| compound | case | functional | r(Cl-Sn) [Å] | adsorbate–substrate bond distance d(Cl–Ti) [Å] | height above the topmost non-hydrogen atom of the adsorbate-free surface [Å] |
|---|---|---|---|---|---|
| bare TiN(100) | Cl atom (bonded to Sn, and to Ti of the surface; one of 4 alike) of intact adsorbed SnCl4, coverage 0.86 per nm² | r2SCAN+rVV10 | 2.64 | 2.51 | 2.5 |